Computed values

Task: estimate the r2SCAN result for Hf3Ni2IrGa3 [P-62m, No. 189].
Answer: formation energy from the elements -0.71 eV per atom